crystal, case, functional, mean bond length from Ag to the ligand's carboxyl O [Å], mean bond length from Ag to water [Å], number of hydrogen bonds donated to the outer waters, number of hydrogen bonds accepted from the outer waters
monoanion [Ag(C2H3O2)2(H2O)]⁻ in water solution, "T-shaped, singlet, ligand bound by 2 carboxyl O; ligand, in any protonation state: acetate", B3LYP-D4/C-PCM with 12 explicit outer waters, 2.199, 2.596, 2, 8